Crystal	System	Functional	Remark	Quadrupole coupling C_Q of ¹¹⁵In [MHz]
low-density amorphous InGaZnO4 (5.53 g/cm³)	In atom (bonded to 4 O and 1 H; to 5 O without the defect; 1.86 Å from the defect) at interstitial H (charge -1; as H on metal; nearest metals Zn at 1.7 Å, In at 1.9 Å, Zn at 3.0 Å, Ga at 3.3 Å and Ga at 3.5 Å)	HSE06 on r2SCAN geometries	such values missed their lab check, which had only other elements; a learned potential made the glass; usually not the lowest form at this charge	155